DFT results

## (110) cubic LiScIrSb surface in F-43m, 6.8-Å-thick slab
vdW-DF3-opt2 results
work function: 2.85 eV

## (001) orthorhombic MgV5Ru6 surface in Immm, 12.6-Å-thick slab
r2SCAN+rVV10 results
density of states within about 0.2 eV of the Fermi level: 0.814 states/eV per atom

## rhombohedral IrRh4 in R-3m
DFT (r2SCAN) results
lattice constant a: 2.693 Å
lattice constant c: 33.00 Å
density: 14.51 g/cm³
mean distance to the nearest neighbour: 2.691 Å
shortest distance between two atoms: 2.688 Å

## tetragonal Ti4MoN4 in I4/m
vdW-DF-cx results
remark: doubtful: it includes the strain energy of another functional's geometry
formation energy: -1.88 eV/atom

## (110) tetragonal NbPd2 surface in I4/mmm, 7.1-Å-thick slab
DFT (r2SCAN) results
surface energy: 1.84 J/m2

## (0001) trigonal Cu3In2 surface in P-3m1, 5.4-Å-thick slab
DFT (PBEsol) results
surface energy: 0.91 J/m2

## Sr6TaO8 in Fm-3m, Ca substituting for Sr, 1 in 12
hybrid DFT (HSE06) results
substitution energy: -0.15 eV

## (110) tetragonal V3Mo2Rh surface in P4/mmm, 8.6-Å-thick slab
MACE-MPA-0 (machine-learned potential) results
surface energy: 2.47 J/m2

## tetragonal K2HgGeSe4 in I-42m
GW (G₀W₀@PBEsol) results
calculated smallest direct gap: 2.774 eV

## orthorhombic Ta3WIr4 in Pmmm, Cu replacing Ir (Cu_{Ir}) (next to 4 Ir and 8 Ta), 1 of 16 replaced
HISS results
density of states within about 0.4 eV of the Fermi level: 0.421 states/eV per atom

## Mg2La3In4 in C2/m, (001) surface, 17.2 Å film
DFT (PBEsol) results
surface energy: 0.78 J/m2

## trigonal Nb2Pt3S6Se4 in P3m1, neutral S vacancy (V_{S}) (site 1 of 6), 45-atom host supercell, chemical potentials taken from the elemental phases
HSE06+D3(BJ) results
remark: doubtful: it includes the strain energy of another functional's geometry
formation energy: 2.11 eV

## trigonal ZrPt3S2Se6 in P3m1, neutral Pt vacancy (V_{Pt}) (site 2 of 3), 36-atom simulation cell
DFT (LDA) results
density of states within about 0.4 eV of the Fermi level: 0.367 states/eV per atom

## (11-20) rhombohedral MnPdS2 surface in R-3m, 6.2-Å-thick slab
DFT (PBEsol) results
density of states within about 0.2 eV of the Fermi level: 0.580 states/eV per atom
spin polarisation near the Fermi level: -32.33 %
largest spin moment on one atom: 2.541 μB

## monoclinic ordered Sn0.5Ge0.5S0.375Se0.625 in Pm, Cl replacing Se (Cl_{Se}) (site 4 of 5), 1 of 10 replaced
vdW-DF3-opt1 results
substitution energy: -0.22 eV

## monoclinic Sb2Te2O7 in C2/m
hybrid DFT (HSE06) results
remark: doubtful: two programs disagree under PBEsol
mean distance to the nearest neighbour: 1.941 Å

## CaScHf2N4 in Imma, neutral N vacancy (next to 2 Ca, 3 Hf and 1 Sc), 32-atom cell, from the pure elements
DFT (r2SCAN) results
remark: doubtful
formation energy: 4.45 eV

## monoclinic Sn3Ge5Si4 in Cm, Sb replacing Sn (Sb_{Sn}) (next to 3 Ge and 1 Sn), 1 of 9 replaced
SevenNet-0 (machine-learned potential) results
substitution energy: 0.08 eV

## cubic ordered W0.25Mo0.75 in Pm-3n, neutral W vacancy (V_{W}), W-rich environment, 32 atoms per supercell
BEEF-vdW results
remark: doubtful: it includes the strain energy of another functional's geometry
formation energy: 3.00 eV

## orthorhombic VW5Mo6 in Immm, Pb replacing Mo (Pb_{Mo}) (next to 2 V and 6 W), 1 of 12 replaced
optB88-vdW results
remark: doubtful: it includes the strain energy of another functional's geometry
substitution energy: 3.39 eV

## (100) tetragonal ordered CdS0.2Se0.8 surface in I-4, 14.3-Å-thick slab
DFT (PBEsol) results
ionization potential: 5.58 eV

## (100) monoclinic K2SnBr4 surface in C2/m, 18.6-Å-thick slab
DFT (r2SCAN) results
ionization potential: 5.23 eV

## CoPt2O6, (10-10) thin film, slab thickness of about 13 Å, indexed in the ordered cell, O atoms nearest the surface replaced with S
DFT (PBEsol) results
work function: 5.57 eV

## (110) tetragonal AgCu7 surface in P4/mmm, 3.7-Å-thick slab
PET-OMat-S (machine-learned potential) results
surface energy: 1.42 J/m2